First-principles data

Sr2HfO4 (P42/ncm, #138)
functional: r2SCAN meta-GGA
effective hole mass parallel to the ab plane: 5.0 m_e
effective mass of holes in the c direction: 6.8 m_e

KCa2Br5 (Immm, #71)
functional: r2SCAN+rVV10
hole effective mass along the a axis: 3.8 m_e
hole effective mass along the b axis: 8.1 m_e
effective mass of holes in the c direction: 9.5 m_e

Nd3S2Cl5 (P21/c, #14)
functional: r2SCAN+rVV10
mh at 2° to [001]: 5.3 m_e
hole effective mass along the b axis: 7.0 m_e
hole effective mass at 2° from the normal to the bc plane: 17 m_e

Na2PuO3 (C2/c, #15)
functional: r2SCAN meta-GGA
hole effective mass along the b axis: 1.8 m_e
hole effective mass along the a axis: 3.2 m_e

CsSrMnI6 (P1)
functional: r2SCAN+U+rVV10
hole effective mass at 14° from the b axis: 11 m_e
mh* (27° from a): 34 m_e

Zn3AsICl2 (Pm, #6)
functional: r2SCAN+rVV10
hole effective mass along the b axis: 0.15 m_e
mh at 6° to [001]: 1.7 m_e
hole effective mass at 6° from the normal to the bc plane: 3.4 m_e

NaGaMo2O8 (C2/c)
functional: r2SCAN meta-GGA
hole effective mass along the b axis: 6.0 m_e
hole effective mass at 17° from the normal to the bc plane: 8.0 m_e
mh at 17° to [001]: 12 m_e

MgNiPdF6 (P42nm, #102)
functional: r2SCAN+U
effective hole mass parallel to the ab plane: 2.1 m_e

Cs2Rb3AuP2 (P63/mmc, #194)
functional: r2SCAN+rVV10
effective hole mass parallel to the ab plane: 1.9 m_e
effective mass of holes in the c direction: 0.76 m_e

RaBe2P2 (I4/mmm)
functional: r2SCAN meta-GGA
effective hole mass parallel to the ab plane: 0.34 m_e
effective mass of holes in the c direction: 1.1 m_e

Cs2CoPt2Se4 (Fmmm)
functional: r2SCAN+rVV10
hole effective mass along the b axis: 6.3 m_e
hole effective mass along the a axis: 12 m_e

Bi2ZnO4 (P42/mbc)
functional: r2SCAN meta-GGA
effective mass of holes in the c direction: 1.7 m_e

Ba3CeTh2N6 (C2/m, #12)
functional: r2SCAN meta-GGA
mh* (18° from a): 0.62 m_e
hole effective mass along the b axis: 0.71 m_e
valence-band hole effective mass at an angle of 18° to the reciprocal axis c*: 0.81 m_e

K3Ca(CO3)(PO4) (P21/m, #11)
functional: r2SCAN meta-GGA
hole effective mass along the b axis: 15 m_e
hole effective mass at 9° from [10−1]: 19 m_e

TlWAsO6 (Ima2)
functional: r2SCAN meta-GGA
hole effective mass along the b axis: 2.1 m_e
hole effective mass along the a axis: 4.5 m_e
effective mass of holes in the c direction: 4.9 m_e

AgV2(PO4)3 (R-3c, #167)
functional: r2SCAN+U
effective hole mass parallel to the ab plane: 9.0 m_e
effective mass of holes in the c direction: 2.5 m_e